Simulation summary

Q: What does hybrid DFT (HSE06) give for CaH4O2BrCl (space group Cm) (remark: doubtful: it includes the strain energy of another functional's geometry)?
A: The energy of mixing ΔE_mix (reference states: CaH4O2Br2 and CaH4O2Cl2, both in space group C2/m) is 2.157 meV per atom.